First-principles data

When the point defect Cd_In (site 1 of 2) in ScInO3 (R3) (1 in 8) is calculated with SCAN+rVV10, the cell spin magnetic moment is 1 μB and the highest spin magnetic moment among all atomic sites is 0.121 μB. We ran DFT-LDA on the neutral point defect V_Mg in MgZn2O3 (P-3m1) (24-atom cell) (remark: doubtful) and found that its cell spin magnetic moment is 0.343 μB and its highest spin magnetic moment among all atomic sites is 0.046 μB. When the neutral point defect V_K (site 2 of 2) in K3Ta2FeO9 (P-3m1) (30-atom cell) is calculated with GAM, the cell spin magnetic moment is 7 μB and the highest spin magnetic moment among all atomic sites is 2.449 μB. We ran r2SCAN meta-GGA on the point defect Pb_Ni in nickel monoxide (R-3m) (1 in 14) and found that its cell spin magnetic moment is 2 μB and its highest spin magnetic moment among all atomic sites is 1.606 μB. We ran DFT (PBEsol) on a neutral Zn-on-Si antisite in Zn2SnSi2O8 (C2/m) (26-atom cell) (remark: doubtful) and found that its cell spin magnetic moment is 0.499 μB and its highest spin magnetic moment among all atomic sites is 0.113 μB. We ran DFT (PBEsol) on the point defect Ag_Ti in titania-II (Pbcn) (12.5% Ag) (remark: doubtful: the moment doesn't fit the electron count, so bands are partly filled on this k-mesh) and found that its cell spin magnetic moment is 0.653 μB and its highest spin magnetic moment among all atomic sites is 0.207 μB. When a neutral Fe-on-Cu antisite in FePt6Cu (Fm-3m) (32-atom cell) is calculated with r2SCAN+rVV10 (remark: not the ground state; doubtful), the cell spin magnetic moment is 22.43 μB. We ran LAK on the neutral point defect Sb_Te (3-fold site) in a sheet of Bi2Sb2Se3Te3 (20-atom cell) and found that its cell spin magnetic moment is 1 μB and its highest spin magnetic moment among all atomic sites is 0.152 μB. We ran revTPSS on the point defect La_Zr (4-fold site) in Zr3GeO8 (I-42m) (1 in 6) and found that its cell spin magnetic moment is 1 μB and its highest spin magnetic moment among all atomic sites is 0.109 μB. We ran DFT (PBEsol) on the point defect Cs_Rb (10-fold site) in Rb5CoTeO2 (P4/mmm) (1 in 20) and found that its cell spin magnetic moment is 8 μB and its highest spin magnetic moment among all atomic sites is 1.646 μB. When a neutral In vacancy (site 2 of 3) in In3GaP4 (I212121) (32-atom cell) is calculated with HSE06 hybrid DFT (remark: doubtful), the cell spin magnetic moment is 0.235 μB and the highest spin magnetic moment among all atomic sites is 0.046 μB. We ran rVV10 on the neutral point defect Li_i in PbGe2Br6 (R-3m) (36-atom cell) (remark: doubtful) and found that its cell spin magnetic moment is 0.208 μB and its highest spin magnetic moment among all atomic sites is 0.030 μB.